DFT results

UO2F2, S_F defect in a sheet, 1 in 14
functional: PBEsol+U
remark: doubtful: the result may have an error that comes from the set-up or the analysis
EA: 7.62 eV

Ag4CuIn (P4/mmm)
functional: HSE03
D(E) averaged from about 0.4 eV below to about 0.4 eV above EF: 0.260 states/eV per atom

Mg9AlPd4Cu2 (Cm), middle pair
functional: HISS
remark: doubtful: it includes the strain energy of another functional's geometry
E_int of the pair (< 0 for attraction): 0.010 eV

ordered In0.5Al0.5P0.125As0.875 (R3m), V_As^{×} defect (site 5 of 7), 48-atom cell
functional: r2SCAN
remark: doubtful: the moment doesn't fit the electron count, so bands are partly filled on this k-mesh
total spin magnetic moment of the cell: 0.875 μ_B
highest spin moment of any atom: 0.094 μ_B

ZrTi3Ge2 (I4mm), neutral N interstitial, 30-atom cell
functional: r2SCAN
max. displacement of host atoms: 0.209 Å

Hf3Ir2RhAl3 (P-62m)
functional: HSE06
D(E) averaged from about 0.2 eV below to about 0.2 eV above EF: 0.370 states/eV per atom

YbPd3Pt2 (Cmmm)
functional: LAK
remark: doubtful: it includes the strain energy of another functional's geometry
ΔEf: -0.54 eV/atom

Mg6ZnGa (I4/mmm)
functional: rVV10
remark: doubtful
D(E) averaged from about 0.4 eV below to about 0.4 eV above EF: 0.374 states/eV per atom

(101) BaRh2Ge2 surface (I4/mmm), 11.8 Å film
functional: BEEF-vdW
D(E) averaged from about 0.2 eV below to about 0.2 eV above EF: 0.607 states/eV per atom

CuO (P42/mmc), Si_O defect, 1 in 16
functional: PBEsol+DMFT
max. long-lived d moment (PM state): 0.833 μ_B
largest instantaneous d-shell magnetic moment: 0.942 μ_B

Ta5Nb3Si6 (Amm2)
functional: optB88-vdW
remark: doubtful: it includes the strain energy of another functional's geometry
ΔEf: -0.26 eV/atom

(11-20) La6RhCo2 surface (P-31m), 7.0 Å film
functional: AM05
WF: 1.77 eV

AgCuAl2Se4 (Amm2)
functional: PBEsol
average electron effective mass: 0.10 mₑ

K2HF (P4/mmm), Sr substituting for K (next to 4 F and 2 H), 1 in 16
functional: r²SCAN+D3(BJ)
calculated largest spacing between adjacent energy levels near the Fermi level: 4.138 eV
calculated energy separation between the highest filled and lowest empty states: 0.000 eV

ordered ZnS0.75Te0.25 (I-42m)
functional: HSE06
calculated Eg: 2.65 eV

LaPtSbO6 (P312), Sb_i^{×} defect, 54-atom cell
functional: r2SCAN
max. displacement of host atoms: 2.072 Å

Ca2CdO3 (P-3m1)
functional: PBEsol
median optical transition energy: 7.816 eV

(100) HgSe surface (Pmn21), 7.9 Å film
functional: LDA
remark: doubtful: it includes the strain energy of another functional's geometry
surface energy: 0.11 J/m2

(100) La3Ni surface (Pnma), 10.5 Å film
functional: r2SCAN
average nearest-neighbour interatomic distance: 2.765 Å
slab thickness between the outermost nuclei: 9.615 Å
separation of the closest pair of atoms: 2.577 Å

(001) Pb2SO4F2 surface (C2/c), 8.2 Å film
functional: LDA
ionization energy: 6.10 eV

Pt7Al (Fm-3m), V_Pt^{×} defect (next to 12 Pt), 32-atom cell, Al-rich
functional: r2SCAN
ΔEf: 0.72 eV

Ni3V2O8 (Cmce), Fe_Ni defect (site 2 of 2), 1 in 6
functional: HSE06
substitutional energy: -0.18 eV

MgRuFeP2 (I-4m2)
functional: LDA
D(E) averaged from about 0.4 eV below to about 0.4 eV above EF: 0.543 states/eV per atom

ordered ZrPdSn0.25Ge0.25Si0.5 (Pm)
functional: PBEsol
volume per atom: 19.1 Å³/atom